DFT results

HSE06 hybrid DFT gives MgCd3Zn2S6 (P3m1) a calculated E_g of 2.57 eV.
PBE0+SOC predicts that CdIn4P4Se (R3m) has a calculated E_g of 1.81 eV.
SOGGA11-X predicts that FeSi-type OsSi (P213) has a calculated E_g of 2.85 eV. Experimentally, OsSi (P213) has a band gap of 0.34 eV (cubic FeSi type, 300 K).
r²SCANh predicts that Ga5PAs2Sb2 (Imm2) has a calculated E_g of 1.09 eV.